Computed values

According to r2SCAN+rVV10, FeAgCl<sub>6</sub> in No. 2 has a formation energy per atom of -0.76 eV per atom.